Computed values

crystal & functional & remark & log₁₀ of the upper-bound high-pressure-limit rate coefficient in s⁻¹ at 200 °C & log₁₀ of the upper-bound high-pressure-limit rate coefficient in s⁻¹ at 300 °C & log₁₀ of the upper-bound high-pressure-limit rate coefficient in s⁻¹ at 400 °C \\
\hline
gas-phase reaction TaEt → Ta + Et & a collision-limit estimate on ωB97M-V//PBE0-D3(BJ) & not checked against measurements; spin-orbit coupling is treated only roughly & -4.7 & -1.1 & 1.4 \\
gas-phase reaction GaMe2Et → GaMeEt + Me & a collision-limit estimate on PBE0-D3(BJ) & not checked against measurements & -15.8 & -9.9 & -5.7 \\
gas-phase reaction LaHCl2 → LaCl2 + H & a collision-limit estimate on ωB97M-V//PBE0-D3(BJ) & not checked against measurements & -17.2 & -11.5 & -7.4 \\
the gas-phase reaction LaCp2(CF3) → LaCp2 + CF3 & a collision-limit estimate on ωB97M(2)//PBE0-D3(BJ) & not checked against measurements & -19.8 & -13.2 & -8.6 \\
gas-phase reaction AlH2(SH) → AlH2 + SH & a collision-limit estimate on ωB97M(2)//PBE0-D3(BJ) & not checked against measurements & -27.7 & -19.8 & -14.4 \\
the gas-phase reaction GaCl(OiPr)2 → GaCl(OiPr) + OiPr & a collision-limit estimate on r2SCAN-D4//PBE0-D3(BJ) & not checked against measurements & -18.0 & -11.3 & -6.7 \\
gas-phase reaction [ZnH(NEt2)]2 → 2 ZnH(NEt2) & a collision-limit estimate on ωB97M-V//PBE0-D3(BJ) & not checked against measurements; unsure, as CCSD(T) disagrees & 5.0 & 7.5 & 9.1 \\
gas-phase reaction TiF2Cl2 → TiF2Cl + Cl & a collision-limit estimate on ωB97M-V//PBE0-D3(BJ) & not checked against measurements & -23.3 & -16.2 & -11.3 \\
the gas-phase reaction TiF(OH)3 → Ti(OH)3 + F & a collision-limit estimate on CCSD(T)//PBE0-D3(BJ) & not checked against measurements & -44.5 & -33.8 & -26.2 \\
gas-phase reaction Co(CO)2(NO)(PEt3) → Co(CO)(NO)(PEt3) + CO & a collision-limit estimate on ωB97M-V//PBE0-D3(BJ) & not checked against measurements; the functionals disagree widely; spin-contaminated & 5.0 & 7.4 & 9.0 \\
gas-phase reaction ZnMe(nPr) → ZnMe + nPr & a collision-limit estimate on ωB97M-V//PBE0-D3(BJ) & not checked against measurements & -13.0 & -7.5 & -3.6 \\
gas-phase reaction AlH2(NH2) → AlH(NH2) + H & a collision-limit estimate on CCSD(T)//PBE0-D3(BJ) & not checked against measurements & -22.8 & -15.9 & -11.0 \\